Simulation summary

At the DFT-r2SCAN level, a VP contact on β-Ga2O3(001) shows an interface energy of 1.26 J/m². At the DFT-r2SCAN level, a RhSi contact on Si(001), with B segregated at the interface shows an interface energy of 1.40 J/m².